formula	space group	case	theory	remark	result
NbSn2	Fddd	-	optB88-vdW	doubtful: it includes the strain energy of another functional's geometry	formation enthalpy -0.1 eV per atom
Zr2TaSe6	R-3	sheet, 2 layers	HSE06+D3(BJ)	-	electron work function 5.0 eV
Sr2Cu2In2Se5S	Cm	-	r²SCAN	doubtful	harmonic average of the effective mass of holes over crystal directions 0.617 mₑ
ScSbO4	P2_1/c	neutral Sb vacancy defect, supercell size: 24 atoms	AM05	doubtful: the moment doesn't fit the electron count, so bands are partly filled on this k-mesh	calculated maximum bandgap in the neighbourhood of the Fermi energy 1.954 eV; calculated energy of the lowest unoccupied state relative to the highest occupied state 0.000 eV
Sr3Zn3Si2Ge	R32	-	PBEsol+D3(BJ)	-	formation enthalpy -0.5 eV per atom
Au2HgO4	I4_1/a	-	HSE12	-	calculated energy gap 2.6 eV
W3ReSSe7	Pm	N substituting for Se (site 5 of 7), 7.14% N	HSE	-	highest spin moment of any atom 0.284 μ_B
CsAgS3	C2/c	(010) surface plane, slab thickness = 12.9 Å	r²SCAN	-	electron affinity 3.2 eV
HgGeS	P3m1	(11-20) surface, 5.3 Å film	GGA-PBEsol	-	VBM depth below vacuum 5.2 eV
thortveitite-type Sc2Si2O7	-	Pb replacing Sc, 1 in every 6 substituted	HSE	doubtful: it includes the strain energy of another functional's geometry	substitutional energy 8.1 eV
Pt8Sb	I4/mmm	-	r²SCAN	-	mean atomic volume 16 Å3/atom
ScSeS	P-1	(100) surface plane, slab thickness = 14.9 Å	r²SCAN	-	electron affinity 3.8 eV